## Bi2MoO6 (C2/m)
PBEsol results
remark: doubtful
conduction-band effective mass: 4.99 m₀

## monoclinic sodium hexafluorovanadate(III)
HSE06 results
remark: doubtful
calculated width of the largest electronic gap close to E_F: 3.715 eV

## NaHgF3 (R3c), (11-20) facet, 8.8 Å thick film
HSE06 results
IP: 8.3 eV

## Hf2CS (R3m)
HSE06 results
elastic constant C33: 362.7 GPa
elastic constant C44: 151.1 GPa
VRH Poisson's ratio: 0.203

## Ga3NAsSb (Imm2), (1 0 0) facet, 5.6 Å thick film
LDA results
remark: doubtful: it includes the strain energy of another functional's geometry
surface energy γ: 0.7 J m-2

## Zr3Au2In (P4/mmm), (1 1 0) facet, 8.7 Å thick film
PET-OMAD-S (machine-learned potential) results
surface energy γ: 1.4 J m-2

## Rh3Cu7 (C2/m), (1 0 0) facet, 12.9 Å thick film
PBEsol results
calculated band gap: 0.0 eV

## Co8NiAg (P3m1), Pt_Co center (site 5 of 8), x_Pt = 4.17%
r²SCAN results
lattice constant a: 2.543 angstrom
lattice parameter c: 20.70 angstrom
average distance from the dopant site to its 12 nearest neighbors: 2.547 angstrom
volume change per atom: 1.649 %

## ScRuNiSi2 (I-4m2), neutral Va_Ni center, 25-atom supercell
r²SCAN results
electronic density of states near the Fermi level (within about 0.4 eV): 0.485 states/eV per atom

## ordered W0.5Mo0.5Ge0.5Si1.5 (Cmcm)
PBEsol results
electronic density of states near the Fermi level (within about 0.4 eV): 0.150 states/eV per atom
G_Hill: 183.9 GPa
VRH Young's modulus: 429.6 GPa
VRH Poisson's ratio: 0.168
longitudinal acoustic velocity (polycrystalline average): 7.227 km s⁻¹
transverse acoustic velocity v_T in polycrystalline form: 4.565 km s⁻¹

## Zn3Ga2Si3N8 (Cmm2), neutral Zn_Ga center (next to 2 N), 32-atom cell, μ_i = μ_i(pure element)
PBEsol results
remark: doubtful
energy of formation: 1.3 eV

## InSnSb (P63mc), Mg_In center, x_Mg = 12.5%
r²SCAN results
lattice constant a: 4.292 angstrom
lattice parameter c: 11.14 angstrom
average distance from the dopant site to its 6 nearest neighbors: 3.081 angstrom
volume change per atom: -1.004 %

## SrMnRhGe2 (I-4m2), (1 0 0) facet, 8.2 Å thick film
PBEsol results
net magnetic moment μ: 0.6 μB per atom

## rutile SnO2 (P42/mnm), Ca substituting for Sn, 1 in 8
r²SCAN results
lattice constant a: 4.819 angstrom
lattice parameter c: 3.254 angstrom
average distance from the dopant site to its 6 nearest neighbors: 2.249 angstrom
volume change per atom: 3.713 %

## Pt5In, slab model of the (010) surface, slab thickness ca. 8 Å, Miller indices {110} in the underlying cubic lattice, Au substitution at the outermost Pt positions
r²SCAN results
electronic density of states near the Fermi level (within about 0.2 eV): 0.614 states/eV per atom

## CaMn4Ge6 (I-42m)
PBEsol results
enthalpy of formation: -0.2 eV atom⁻¹

## rubidium calcium chloride (P4/mbm), (1 0 1) facet, 4.4 Å thick film
PBEsol results
electron affinity (EA): 1.6 eV

## CdZrBi (P4/nmm)
r²SCAN results
cell volume per atom: 25 Å³/atom

## IrGaO4 (I41md), neutral Ir vacancy, 24-atom cell
LDA results
electronic density of states near the Fermi level (within about 0.4 eV): 0.553 states/eV per atom

## Zn2MnNbO6 (P1)
r2SCAN+rVV10 results
enthalpy of formation: -2.2 eV atom⁻¹

## Sr6RhSb2 (P-62m)
r²SCAN results
electronic density of states near the Fermi level (within about 0.2 eV): 0.750 states/eV per atom

## Sc4SbTe3 (I4/mmm)
HISS results
calculated band gap: 0.0 eV

## YScRhNi (F-43m)
SOGGA results
electronic density of states near the Fermi level (within about 0.4 eV): 0.633 states/eV per atom

## cementite-type Cr3C
HSE06 results
electronic density of states near the Fermi level (within about 0.4 eV): 0.505 states/eV per atom

## Sc2BiSe (R-3m), (10-10) facet, 6.9 Å thick film
vdW-DF3-opt1 results
work function: 4.2 eV

## TiWCrCo5 (Amm2)
PBEsol results
lattice constant a: 4.098 angstrom
length of lattice vector b: 5.063 angstrom
lattice parameter c: 8.754 angstrom
crystallographic density D_x: 10.57 g/cm³
mean nearest-neighbor separation: 2.451 angstrom
average nearest-neighbor distance around Cr (CN = 12): 2.527 angstrom

## ZrNb2VN4 (Imm2), (100) surface, 7.4 Å film
PBEsol results
electronic density of states near the Fermi level (within about 0.2 eV): 0.690 states/eV per atom

## SrAu2Ge2 (P4/nmm), (1 1 0) facet, 6.7 Å thick film
HSE06 results
electronic density of states near the Fermi level (within about 0.2 eV): 0.466 states/eV per atom

## LaCuSe2 (P21/c), P_Se center (3-fold site), site fraction 1/16
r²SCAN results
calculated width of the largest electronic gap close to E_F: 1.122 eV
calculated energy gap between occupied and unoccupied states: 0.000 eV

## AlB3P3As (Pm), Se substituting for As, 1 in 8
optB88-vdW results
remark: doubtful: it includes the strain energy of another functional's geometry
energy of substitution: 1.1 eV

## ZnAl (P4/nmm), (100) surface, 12.7 Å film
HISS results
electronic density of states near the Fermi level (within about 0.2 eV): 0.288 states/eV per atom

## Sr3V2O8 (R-3m), Hf substituting for V, 1 in 4
r²SCAN results
lattice constant a: 5.697 angstrom
lattice parameter c: 20.24 angstrom
average distance from the dopant site to its 4 nearest neighbors: 1.915 angstrom
volume change per atom: 3.789 %